Formula, Symmetry, Case, Theory, Remark, Surface energy [J/m²]
orthorhombic PtSi(111) surface, -, -, r2SCAN, -, 1.4
orthorhombic Mg2AgB3(010) surface, "Cmcm, orthorhombic", -, r2SCAN, -, 1.2
tetragonal CaMg8Ag4(111) surface, "I4/mmm, tetragonal", -, r2SCAN, -, 0.9
hexagonal Sc2SiBSe(11-20) surface, "P-6m2, hexagonal", -, r2SCAN, -, 1.3
monoclinic BaLaNb2O3N3(001) surface, "Pc, monoclinic", -, r2SCAN, -, 1.4
monoclinic PtPHSe(100) surface, "Pc, monoclinic", -, r2SCAN, -, 0.1
C49 TiSi2(131) surface, "Cmcm, orthorhombic", -, r2SCAN, -, 1.6
rhombohedral MgSi10C10(11-23) surface, "R3m, rhombohedral", -, r2SCAN, may be polar, 3.1
tetragonal Ga2BiSb(101) surface, "I-42d, tetragonal", -, r2SCAN+rVV10, -, 0.7
cubic Li2PdAg(311) surface, "Fm-3m, cubic", -, r2SCAN, -, 1.0
triclinic PdSi4O9N2(001) surface, "P-1, triclinic", -, r2SCAN+rVV10, -, 0.5
Ag2Ti2VO6(PO4), Pna21, (011) surface, r2SCAN+rVV10, perhaps lowered by a distortion, 0.9
orthorhombic ScSbTe3(011) surface, "Fddd, orthorhombic", -, r2SCAN, -, 0.2
CaSn4Te5, Imm2, (010) surface, r2SCAN+rVV10, -, 0.3
trigonal SrZn2Sb2(01-13) surface, "P-3m1, trigonal", -, r2SCAN+rVV10, -, 0.6
trigonal SbAsTe2S(01-13) surface, "P3m1, trigonal", -, r2SCAN+rVV10, -, 0.3